trigonal Ge4SnC3 (No. 156) (biaxially strained by +1.5% in the (0001) plane) was studied in GGA-PBE, where its lattice constant a equals 3.566 Å, its lattice constant c equals 12.06 Å, its density equals 5.564 g/cm³, its mean distance to the nearest neighbour equals 2.009 Å, its shortest distance from Sn to its first shell of neighbours equals 2.204 Å and its longest distance from Sn to its first shell of neighbours equals 2.204 Å.
trigonal HfTiS4 (No. 164) (biaxially strained by -2% in the (0001) plane) was studied in PBE+D3(BJ), where its lattice constant a equals 3.429 Å, its lattice constant c equals 11.34 Å, its density equals 5.098 g/cm³, its mean distance to the nearest neighbour equals 2.466 Å, its shortest distance from S to its first shell of neighbours equals 2.425 Å and its longest distance from S to its first shell of neighbours equals 2.506 Å.
monoclinic Bi4PO4I (No. 12) (biaxially strained by +1% in the (010) plane) was studied in GGA-PBEsol, where its lattice constant a equals 12.82 Å, its lattice constant b equals 3.833 Å, its lattice constant c equals 8.234 Å, its density equals 8.995 g/cm³, its mean distance to the nearest neighbour equals 2.413 Å and its shortest distance from Bi to its first shell of neighbours equals 2.209 Å.
NaEuZn2 (P4/mmm) (at 1.5 GPa) was studied in GGA-PBE, where its lattice constant a equals 3.613 Å, its lattice constant c equals 7.206 Å, its density equals 5.398 g/cm³, its mean distance to the nearest neighbour equals 3.112 Å, its shortest distance from Zn to its first shell of neighbours equals 3.099 Å and its longest distance from Zn to its first shell of neighbours equals 3.154 Å.
hexagonal Ti6GaPb (No. 187) (at p = 4 GPa) was studied in GGA-PBE, where its lattice constant a equals 5.782 Å, its lattice constant c equals 4.690 Å, its density equals 6.898 g/cm³, its mean distance to the nearest neighbour equals 2.856 Å, its shortest distance from Ga to its first shell of neighbours equals 2.869 Å and its longest distance from Ga to its first shell of neighbours equals 2.891 Å.
Ga2SeS (P3m1) was studied in PBE+D3(BJ), where its lattice constant a equals 3.693 Å, its lattice constant c equals 31.31 Å, its density equals 4.498 g/cm³, its mean distance to the nearest neighbour equals 2.417 Å, its shortest distance from Se to its first shell of neighbours equals 2.458 Å and its longest distance from Se to its first shell of neighbours equals 2.460 Å.
Within GGA-PBE, tetragonal TiTaRuCo (No. 99) is found to have a lattice constant a of 3.079 Å, a lattice constant c of 6.186 Å, a density of 11.01 g/cm³ and a mean distance to the nearest neighbour of 2.645 Å.
hexagonal InGaSSe (No. 187) (biaxially strained by +0.75% in the (0001) plane) was studied in PBE+D3(BJ), where its lattice constant a equals 3.837 Å, its lattice constant c equals 16.02 Å, its density equals 4.806 g/cm³, its mean distance to the nearest neighbour equals 2.516 Å, its shortest distance from In to its first shell of neighbours equals 2.616 Å and its longest distance from In to its first shell of neighbours equals 2.780 Å.